Computed values

SrNiF₆ (R3̄m, no. 166), (101̄0) slab, outermost layer F (out of 3 F), subsurface 2 F (out of 3 F) and SrNi, from the bulk band edges / r2SCAN+U / ionization energy: 9.9 eV
ordered MgSe₀.₈S₀.₂ (Immm, no. 71), (105) slab, outermost layer Mg₅Se₄S, subsurface Mg₅Se₄S, from the bulk band edges / hybrid DFT (HSE06) / ionization energy: 5.5 eV
PbP₇ (P2₁/c, no. 14), (011) slab, outermost layer P, subsurface Pb, from the bulk band edges / hybrid DFT (HSE06) / ionization energy: 4.8 eV
Ca2P2S6 (P21/c), (010) surface, ending in half a plane of S over half a plane of S and CaP, from the bulk band edges / DFT (r2SCAN) / ionization energy: 6.6 eV
TiGeTe₆ (C2/m, no. 12), (201̄) slab, outermost layer Te, subsurface Te and Te, from the bulk band edges / hybrid DFT (HSE06) / ionization energy: 4.9 eV
Ba₃Cu₃Sc₄O₁₂ (I4/mcm, no. 140), (100) slab, outermost layer 2 O, subsurface Cu, from the bulk band edges / hybrid DFT (HSE06) / ionization energy: 7.0 eV
Ba₆SrZr(BO₃)₆ (R3̄, no. 148), (101̄1) slab, outermost layer Ba, subsurface 2 O, from the bulk band edges / DFT (r2SCAN) / ionization energy: 4.1 eV
UP₂S₇ (Fddd, no. 70), (113) slab, outermost layer half a layer of S, subsurface S, half a layer of S and PS, from the bulk band edges / hybrid DFT (HSE06) / ionization energy: 7.3 eV
YMn₂O₅ (Pbam, no. 55), (100) slab, outermost layer 2 O, subsurface Y, from the bulk band edges / hybrid DFT (HSE06) / ionization energy: 6.4 eV
Hg2Cd2ZnTe5 (I-4m2), (001) surface, ending in half a plane of Hg over Te and Hg, from the bulk band edges / hybrid DFT (HSE06) / ionization energy: 5.2 eV
Na₂TeO₃ (P2₁/c, no. 14), (100) slab, outermost layer O, subsurface Na₂TeO, from the bulk band edges / hybrid DFT (HSE06) / ionization energy: 5.3 eV
Fe₁₀O₁₁ (P1̄, no. 2), (100) slab, outermost layer O, subsurface Fe and FeO, from the bulk band edges / r2SCAN+U / ionization energy: 4.3 eV